DFT results

Formula, Symmetry, System, Theory, Remark, Formation energy [eV]
NaMnSb, "P4/nmm, #129", "neutral Sb-on-Na antisite defect, 24 atoms per supercell, pure elements as reference", SevenNet-0 (machine-learned potential), -, 0.59
In (indium), "R-3m, #166", "neutral In self-interstitial, 27 atoms per supercell, pure elements as reference", r²SCAN, "doubtful: the cell, or its vacuum, may be too small for this result", 0.43
ordered Sn0.75Ge0.25O2, "Immm, #71", "neutral O vacancy (site 1 of 3), 24 atoms per supercell, pure elements as reference", r²SCAN, doubtful: it includes the strain energy of another functional's geometry, 4.32
Si6Ge5Sn, P3m1, "neutral Ge vacancy (site 1 of 5), 36-atom cell, from the pure elements", PBEsol, doubtful: it includes the strain energy of another functional's geometry, 2.34
MnS (manganese sulfide), "I-4m2, #119", "neutral S vacancy, in-plane strain: +2% biaxial, plane: (001), cell size: 32 atoms, μ_Mn at the Mn-rich limit", PBE, -, 2.52
ordered TiTa0.5Nb0.5Ru2, "R-3m, #166", "neutral Ti-on-Nb antisite defect, 32 atoms per supercell, pure elements as reference", PBEsol, -, -1.27
ordered Sb2S1.5Te1.5, "P-1, #2", "neutral Sb vacancy (6-fold site), 30 atoms per supercell, pure elements as reference", PBEsol, -, 0.88
ordered WS1.75Se0.25, "Pm, #6", "neutral Se-on-S antisite defect (site 5 of 7), 24 atoms per supercell, pure elements as reference", PBE+D3(BJ), -, 0.65